hybrid DFT (HSE06) gives nitrogen substituting for oxygen at the Au(001)/β-Ga2O3(100) interface (incorporated dose: 2.83x10^14 at/cm2) (remark: an idealized interface; the same calculation in r2SCAN failed its lab check on Si and Ge) an n-type SBH of 1.17 eV and a p-type SBH of 3.01 eV. r²SCAN with HSE06 band edges predicts that Y3Au2 on a β-Ga2O3 (100) substrate (remark: this method failed its lab check) has an electron injection barrier of 0.09 eV and a hole injection barrier of 4.10 eV. r²SCAN with HSE06 band edges predicts that ZrGe on GaSb(110) (remark: this method failed its lab check) has an electron injection barrier of 0.29 eV and a hole injection barrier of 0.25 eV. r²SCAN with HSE06 band edges predicts that HfOs on an AlGaN2 (000-1) substrate (remark: this method failed its lab check) has an electron injection barrier of 1.63 eV and a hole injection barrier of 2.55 eV. r²SCAN+rVV10 with HSE06 band edges predicts that MgTe2O5 (110) with a V2AlC (10-10) overlayer (remark: this method failed a lab check: a barrier's change between two metals on one substrate) has an electron injection barrier of 3.00 eV and a hole injection barrier of 0.27 eV. r²SCAN with HSE06 band edges predicts that Nb3Ga2 on an O-terminated diamond (110) substrate (remark: this method failed its lab check) has an electron injection barrier of 3.21 eV and a hole injection barrier of 2.08 eV. r²SCAN with hybrid band edges gives amorphous CaO on GaAs (remark: a learned potential made the glass; this method failed its lab check) a conduction band offset (CaO relative to GaAs) of 1.295 eV and a valence band offset (GaAs relative to CaO) of 2.241 eV. r²SCAN+rVV10 with HSE06 band edges predicts that KLaS2 (0001) with an Y5Si3 (0001) overlayer (remark: this method failed a lab check: a barrier's change between two metals on one substrate) has an electron injection barrier of 0.31 eV and a hole injection barrier of 3.13 eV. r²SCAN+rVV10 with HSE06 band edges predicts that BPO4 (100) with a cubic TaN (100) overlayer (remark: this method failed a lab check: a barrier's change between two metals on one substrate) has an electron injection barrier of 2.92 eV and a hole injection barrier of 6.72 eV. r²SCAN with HSE06 band edges predicts that Ni2B on Ge(110) (remark: this method failed its lab check) has an electron injection barrier of 0.53 eV and a hole injection barrier of 0.13 eV. r²SCAN with HSE06 band edges gives NiSi2 on InAs(001) (remark: this method failed a lab check: a barrier's change between two contacts on one III–V crystal; this method failed a lab check: a barrier's change between two nitrides or other such compounds on Si or Ge) an electron injection barrier of -0.47 eV and a hole injection barrier of 0.72 eV. r²SCAN+rVV10 with HSE06 band edges gives the LaOCl (001) (matlockite type)/W (110) interface an electron injection barrier of 1.61 eV. r²SCAN+rVV10 with HSE06 band edges predicts that the LaScO3 (001) (orthorhombic perovskite type)/Nb (110) interface has an electron injection barrier of 1.81 eV. r²SCAN with HSE06 band edges gives Y3Si5 on a ZnO (000-1) substrate (remark: this method failed its lab check) an electron injection barrier of -0.48 eV and a hole injection barrier of 2.98 eV. r²SCAN with hybrid band edges gives a-ScO0.91N0.39 on SiGe (remark: a learned potential made the glass; this method failed its lab check) a conduction band offset (ScO0.91N0.39 relative to SiGe) of 1.662 eV and a valence band offset (SiGe relative to ScO0.91N0.39) of 1.426 eV. r²SCAN with HSE06 band edges predicts that Sb on CdSe(0001) (remark: this method failed a lab check: a barrier's change between two contacts on one III–V crystal; this method failed a lab check: a barrier's change between two nitrides or other such compounds on Si or Ge) has an electron injection barrier of -0.57 eV and a hole injection barrier of 1.98 eV. r²SCAN with HSE06 band edges gives Nb3Sn on an α-Ga2O3 (11-20) substrate (remark: this method failed its lab check) an electron injection barrier of 0.35 eV and a hole injection barrier of 4.27 eV. r²SCAN+rVV10 with HSE06 band edges gives Pb2OClF (001) with a RuB2 (110) overlayer (remark: this method failed a lab check: a barrier's change between two metals on one substrate) an electron injection barrier of 0.90 eV and a hole injection barrier of 2.44 eV. r²SCAN with HSE06 band edges predicts that HfRu on an InGaAs2 (001) substrate (remark: this method failed its lab check) has an electron injection barrier of 0.00 eV and a hole injection barrier of 0.52 eV. r²SCAN with HSE06 band edges predicts that YRh2 on c-BN(110) (remark: this method failed its lab check) has an electron injection barrier of 2.54 eV and a hole injection barrier of 3.25 eV. r²SCAN+rVV10 with HSE06 band edges gives HfO2 (011) (Pbca) with a TaO2 (100) overlayer (remark: this method failed a lab check: a barrier's change between two metals on one substrate) an electron injection barrier of 1.57 eV and a hole injection barrier of 4.44 eV. r²SCAN+rVV10 with HSE06 band edges predicts that Im-3m W(111) on R-3 ZnTiO3(0001) (remark: this method failed a lab check: a barrier's change between two metals on one substrate) has an electron injection barrier of 1.07 eV and a hole injection barrier of 3.69 eV. r²SCAN+rVV10 with HSE06 band edges predicts that ferroelectric orthorhombic ZrO2 (110) with a ScAl3 (110) overlayer (remark: this method failed a lab check: a barrier's change between two metals on one substrate) has an electron injection barrier of 1.25 eV and a hole injection barrier of 4.25 eV. r²SCAN+rVV10 with HSE06 band edges gives P63/mmc PtSb(10-11) on P42/mnm MgF2(110) (remark: this method failed a lab check: a barrier's change between two metals on one substrate) an electron injection barrier of 3.79 eV and a hole injection barrier of 5.84 eV. r²SCAN with HSE06 band edges gives YCu2 on a 6H-SiC (000-1) substrate (remark: this method failed its lab check) an electron injection barrier of 1.70 eV and a hole injection barrier of 1.21 eV. r²SCAN+rVV10 with HSE06 band edges predicts that Pm-3m NdCd(110) on R-3m RbHoO2(10-14) (remark: this method failed a lab check: a barrier's change between two metals on one substrate; 4f levels left out) has an electron injection barrier of 1.33 eV and a hole injection barrier of 3.73 eV. r²SCAN+rVV10 with HSE06 band edges gives the Sr-terminated SrHfO3 (010) (orthorhombic perovskite type)/Ni (001) interface an electron injection barrier of 2.54 eV. r²SCAN+rVV10 with HSE06 band edges predicts that Cmcm ZrSi2(021) on P-4m2 AlInP2(112) [zincblende (110)] (remark: this method failed a lab check: a barrier's change between two metals on one substrate) has an electron injection barrier of 0.73 eV and a hole injection barrier of 1.46 eV. r²SCAN+rVV10 with HSE06 band edges predicts that Sr3As4 (010) with an AlB2 (10-12) overlayer (remark: this method failed a lab check: a barrier's change between two metals on one substrate) has an electron injection barrier of 0.73 eV and a hole injection barrier of 0.40 eV. r²SCAN+rVV10 with HSE06 band edges predicts that C2/m CuAl(001) on I4/mmm Sr2ZnN2(001) (remark: this method failed a lab check: a barrier's change between two metals on one substrate) has an electron injection barrier of 0.80 eV and a hole injection barrier of 0.82 eV. r²SCAN+rVV10 with HSE06 band edges gives BaB2Se6 (001) with a NiSi2 (110) overlayer (remark: this method failed a lab check: a barrier's change between two metals on one substrate) an electron injection barrier of 1.25 eV and a hole injection barrier of 1.34 eV. r²SCAN with HSE06 band edges predicts that Gd on 6H-SiC(0001) (remark: this method failed its lab check; 4f levels left out) has an electron injection barrier of 0.98 eV and a hole injection barrier of 1.92 eV.